Calculated properties

Crystal & Space group & Case & Theory & Remark & Result \\
\hline
baddeleyite-type HfO$_2$ & - & substitutional Rh on the Hf site ($\mathrm{Rh_{Hf}}$), net spin 1 μB at charge -2 and 0 μB at charge -3, in a metastable form at charge -3 & HISS & a lower electronic state was found; such values missed their lab check & vertical defect-to-conduction-band transition energy, initial charge -3 3.12 eV \\
missing O atom with 2 H atoms added, near the boundary of amorphous Al$_2$O$_3$ on amorphous InGaZn$_4$O$_7$ & - & 0.7 Å into the amorphous Al2O3 from interface 1 & HSE06 & one site in one model; the passivant doesn't stay bonded at the defect; this method missed its lab check & isotropic Zn-67 hyperfine coupling constant of the atom with the largest spin density, charge state +3 726.5 MHz \\
5-layer stack of MoS2 in AbA CaC BcB CbC BaB stacking & - & sites lettered from the bottom, anions in capitals & LDA & not checked against measurements; the LDA lacks long-range dispersion & interlayer binding energy E$_b$ per interface 12.65 meV/Å² \\
clean Ru(0001) surface & - & reaction Hf(NMe2)4 → C8H23HfN4* + H* (by C-H scission; Hf(NMe2)4 = tetrakis(dimethylamido)hafnium) at a full inhibitor layer of methanesulfonic acid (bound by MeSO3H → CH3SO3* + ½ H2; 5.7 per nm²), less one molecule per cell,, 1.57 nm² cell & optB88-vdW//r²SCAN+rVV10 & not checked against measurements; a product has no bond to the surface, and might desorb; the inhibitors move aside, over an unknown barrier & adsorbed-product state energy with respect to the isolated reactants -1.64 eV \\
second transition state in the aqueous cleavage of the Si-H bond of Si(OH)2F-H by F⁻ & - & 3 further explicit waters, etchant at 1 mol/L, associative path; at this point: Si-H breaks & ωB97M-V/SMD//B3LYP-D4 & - & Si-H Wiberg bond order (bond to the leaving group) 0.15; IAO partial charge of the central Si 1.97 e; leaving-hydrogen IAO charge -0.45 e \\
Ge:C (Fd-3m, [C] = 8.1×10²⁰ cm⁻³, 1.85% of Ge sites) & - & periodic array of neutral dopants, at the undoped r2SCAN lattice, no spin-orbit coupling, conduction band edge taken at L & TASK on r²SCAN geometries & not checked against measurements; the doped cell is a semimetal & conduction-band velocity normalised to the undoped value, after correction for supercell folding, at the energy to which one electron per dopant would fill the band 0.90; spectral weight of the unfolded conduction band at the hypothetical E$_F$ for n = N$_{dopant}$ 72 %; fraction of conduction-band weight on carbon at the level one electron per dopant would fill to 5.4 %; replaced-atom character of the undoped conduction band at the energy corresponding to a filling of one electron per dopant 1.9 % \\
amorphous InGaZnO$_4$ (a-InGaZnO$_4$) & - & O atom (bonded to 2 Ga and 1 Zn; 2.71 Å from the defect) at an O vacancy (charge 0; the missing O was bonded to 1 Ga and 3 Zn; nearest metals Ga at 1.5 Å, Zn at 1.5 Å, Zn at 2.6 Å, Zn at 2.7 Å and Ga at 3.6 Å) & LAK on r²SCAN geometries & such values missed their lab check; a learned potential made the glass & C_Q(¹⁷O) 5.40 MHz \\
slab of orthorhombic Hf$_{0.5}$Zr$_{0.5}$O$_2$ between the (001) faces of two tungsten electrodes & - & model's 9 W atoms bonded to eight W and one O in the electrode in a stack & PBEsol on r²SCAN geometries & atoms' shifts narrowly missed their lab check; one small model of the interface & mean W 4f binding energy minus its electrode-interior mean in the initial-state picture 0.25 eV; lowest initial-state W 4f chemical shift referenced to the mean peak position inside the electrode -0.09 eV; maximum initial-state ΔE$_B$(W 4f) relative to the mean E$_B$ inside the electrode 0.46 eV \\
clean Cu$_2$O(111) surface & - & ordered monolayer of the sulfonic acid C12H26O3S (R-SO3H → RSO3* + H*, R = dodecyl, H* on a surface anion), 4.84 molecules per nm², 3 per cell & optB88-vdW on rev-vdW-DF2 geometries & this kind of calculation missed its lab check; such changes were mostly too negative; a non-stoichiometric surface may be more stable; not every molecule is bonded to the surface; protons moved, so the layer isn't quite the equation's product; includes a rearrangement of the surface & work function change upon coating (vacuum level shift, no band bending) -0.41 eV \\
N(CH$_3$)$_2$ ligand loss, Al(N(CH$_3$)$_2$)(C$_2$H$_5$)$_2$* → Al(C$_2$H$_5$)$_2$* + N(CH$_3$)$_2$*, on the Al/Sc-terminated (111) face of Al$_3$Sc & - & - & optB88-vdW//rev-vdW-DF2 & this method puts whole depositions too far uphill & ΔE$_r$ (each adsorbed species calculated separately) 0.26 eV \\
OSG (SiCOH) with two methyl groups per three Si atoms (modeled as Si$_{27}$C$_{18}$O$_{45}$H$_{54}$) & - & reaction Si-O + H2O → Si-OH + H-O of one molecule with one Si-O bond, at one 1.61 Å bond picked for a low transition state, with the attacked Si bonded to 4 O, and the leaving O to 2 Si at an angle of 133° to the bond & r²SCAN+rVV10 & this method missed its lab check on reaction energies; the glass is a bond-switching model & Gibbs energy of reaction Δ$_r$G (25 °C, all partial pressures 1 bar) 0.37 eV; Gibbs energy of reaction Δ$_r$G (400 °C, all partial pressures 1 bar) 0.98 eV; Gibbs energy of reaction Δ$_r$G (900 °C, all partial pressures 1 bar) 1.74 eV \\
Al$_8$Mo$_3$ & No. 12 & (110) top surface, current in that plane and perpendicular to [1-10], single crystal with fully diffuse surfaces & r²SCAN + a Boltzmann size-effect model & not checked against measurements; its bulk resistivity comes from a calculation that missed its lab check; it has a gap in HSE06, so may be no metal & film resistivity ρ at t = 5 nm, T = 295 K 508 μΩ-cm; film resistivity ρ at t = 10 nm, T = 295 K 357 μΩ-cm; film resistivity ρ at t = 20 nm, T = 295 K 271 μΩ-cm \\
gas-phase reaction [BiF3]2 → 2 BiF3 & - & - & PBE0-D3(BJ) & not checked against measurements & dissociation enthalpy (T = 298 K) 70.6 kJ/mol; reaction entropy ΔS$_r$ (298 K, 1 bar) 153 J/(mol K) \\
c-In$_2$O$_3$ & - & substitutional Cu on the In site ($\mathrm{Cu_{In}}$), charge -1, spin 1/2, on the In site with 6 O at a mean 2.19 Å, about C2 symmetry, nucleus: In with 6 O at 2.13 to 2.27 Å, 3.41 Å from the atom with the most spin, mean of 2 alike & HSE06 & the isotropic part lacks core polarization & smallest-magnitude principal component of the indium-115 hyperfine interaction -9.82 MHz; indium-115 hyperfine tensor eigenvalue with the second-largest absolute value -10.4 MHz; principal ¹¹⁵In hyperfine coupling constant of largest magnitude -10.8 MHz \\
3L-MoSe$_2$ with the stacking sequence AbA CaC AcA & - & sites lettered from the bottom, anions in capitals & HSE06 on r²SCAN+rVV10 geometries & not checked against measurements & calculated VBM–CBM gap 1.6 eV \\
ReGe$_2$ & No. 12 & r2SCAN structure, axes b < c < a & LAK + Boltzmann transport with a constant mean free path & the same calculation in r2SCAN missed its lab check; so anisotropic that a polycrystal's value can lie far from the mean & apparent carrier density 1/(e·abs(⟨R$_H$⟩)) at 295 K 4.64 ×10²² cm⁻³; μ$_H$(295 K) per nm of mean free path 0.317 cm2/V·s \\